Computed values

Within DFT-r2SCAN, a Zn atom (bonded to 4 O; 3.84 Å from the defect) at an O vacancy (charge 0; the missing O was bonded to 4 Zn; nearest metals Zn at 1.6 Å, Zn at 1.7 Å, Zn at 1.7 Å, Zn at 1.9 Å and Zn at 3.7 Å) in amorphous oxide of Ga and Zn in the atomic ratio 1:5 (remark: not checked against measurements; a learned potential made the glass; with the core hole its sign may differ) is found to have a Zn 1s binding energy shift without final-state effects, relative to the Zn average in the defect-free film of 0.12 eV and an initial-state Zn 1s core-level binding energy shift relative to the same atom in the defect-free structure of 0.02 eV.
Within DFT-r2SCAN, a Zn atom (bonded to 4 O; 2.32 Å from the defect) at interstitial H (charge +1; as a hydroxyl; nearest metals Zn at 2.3 Å, Zn at 2.4 Å, Zn at 2.4 Å, Zn at 2.6 Å and Zn at 2.7 Å) in amorphous In-Ga-Zn oxide (In:Ga:Zn = 1:1:4) (remark: not checked against measurements; a learned potential made the glass; includes a lasting rearrangement of the glass; without the cell's charged background, about 0.2 eV higher per unit of positive charge; with the core hole its sign may differ) is found to have a Zn 1s binding energy shift without final-state effects, relative to the Zn average in the defect-free film of -0.09 eV and an initial-state Zn 1s core-level binding energy shift relative to the same atom in the defect-free structure of 0.08 eV.
A Zn atom (bonded to 3 O and 1 H; to 4 O without the defect; 2.24 Å from the defect) at an O vacancy holding one H (charge -1; as H on metal; the missing O was bonded to 1 Ga and 2 Zn; nearest metals Ga at 1.8 Å, Zn at 2.3 Å, Zn at 2.7 Å, In at 3.1 Å and Ga at 3.8 Å) in low-density amorphous InGaZnO$_4$ (4.75 g/cm³) was studied in DFT-r2SCAN (remark: not checked against measurements; a learned potential made the glass; metals trap two of the electrons, and in HSE06 such forms are almost never as stable as charge +1; without the cell's charged background, about 0.2 eV higher per unit of positive charge; with the core hole its sign may differ), where its Zn 1s binding energy shift without final-state effects, relative to the Zn average in the defect-free film equals 0.38 eV and its initial-state Zn 1s core-level binding energy shift relative to the same atom in the defect-free structure equals 0.53 eV.
A Zn atom (bonded to 4 O; to 5 O without the defect; 3.25 Å from the defect) at interstitial H (charge -1; as H on metal; nearest metals Ga at 1.7 Å, In at 1.9 Å, Zn at 2.7 Å, In at 3.1 Å and Zn at 3.2 Å) in amorphous In-Ga-Zn oxide (In:Ga:Zn = 1:1:2) was studied in DFT-r2SCAN (remark: not checked against measurements; a learned potential made the glass; usually not the lowest form at this charge; without the cell's charged background, about 0.2 eV higher per unit of positive charge; with the core hole its sign may differ), where its Zn 1s binding energy shift without final-state effects, relative to the Zn average in the defect-free film equals 0.16 eV and its initial-state Zn 1s core-level binding energy shift relative to the same atom in the defect-free structure equals 0.34 eV.
A Zn atom (bonded to 4 O; 3.92 Å from the defect) at an O vacancy holding one H (charge +1; as H on metal; the missing O was bonded to 4 Zn; nearest metals Zn at 2.0 Å, Zn at 2.1 Å, Zn at 2.2 Å, Zn at 2.6 Å and Zn at 3.6 Å) in amorphous oxide of In and Zn in the atomic ratio 1:5 was studied in DFT-r2SCAN (remark: not checked against measurements; a learned potential made the glass; includes a lasting rearrangement of the glass; without the cell's charged background, about 0.2 eV higher per unit of positive charge; with the core hole its sign may differ), where its Zn 1s binding energy shift without final-state effects, relative to the Zn average in the defect-free film equals 0.05 eV and its initial-state Zn 1s core-level binding energy shift relative to the same atom in the defect-free structure equals -0.16 eV.
A Zn atom (bonded to 4 O; 3.29 Å from the defect) at an O vacancy (charge +2; the missing O was bonded to 4 Zn; nearest metals Zn at 2.4 Å, Zn at 2.5 Å, Zn at 2.6 Å, Zn at 2.6 Å and Zn at 3.3 Å) in amorphous oxide of In and Zn in the atomic ratio 1:3 was studied in DFT-r2SCAN (remark: not checked against measurements; a learned potential made the glass; includes a lasting rearrangement of the glass; without the cell's charged background, about 0.2 eV higher per unit of positive charge; with the core hole its sign may differ), where its Zn 1s binding energy shift without final-state effects, relative to the Zn average in the defect-free film equals -0.38 eV and its initial-state Zn 1s core-level binding energy shift relative to the same atom in the defect-free structure equals -0.07 eV.
Within DFT-r2SCAN, a Zn atom (bonded to 5 O; 2.99 Å from the defect) at an O vacancy (charge +2; the missing O was bonded to 2 Ga and 2 Zn; nearest metals Ga at 2.5 Å, Zn at 2.6 Å, Zn at 3.0 Å, Ga at 3.1 Å and Zn at 3.1 Å) in amorphous oxide of Ga and Zn in the atomic ratio 1:1 (remark: not checked against measurements; a learned potential made the glass; without the cell's charged background, about 0.2 eV higher per unit of positive charge; with the core hole its sign may differ) is found to have a Zn 1s binding energy shift without final-state effects, relative to the Zn average in the defect-free film of 0.18 eV and an initial-state Zn 1s core-level binding energy shift relative to the same atom in the defect-free structure of 0.23 eV.
Within DFT-r2SCAN, a Zn atom (bonded to 4 O; 3.68 Å from the defect) at an O vacancy (charge +2; the missing O was bonded to 1 Ga and 3 Zn; nearest metals Ga at 2.1 Å, Zn at 2.2 Å, Zn at 2.3 Å, Zn at 2.7 Å and Zn at 3.2 Å) in a-In–Ga–Zn–O with cation ratio In:Ga:Zn = 2:1:2 (remark: not checked against measurements; a learned potential made the glass; includes a lasting rearrangement of the glass; without the cell's charged background, about 0.2 eV higher per unit of positive charge; with the core hole its sign may differ) is found to have a Zn 1s binding energy shift without final-state effects, relative to the Zn average in the defect-free film of 0.14 eV and an initial-state Zn 1s core-level binding energy shift relative to the same atom in the defect-free structure of 0.10 eV.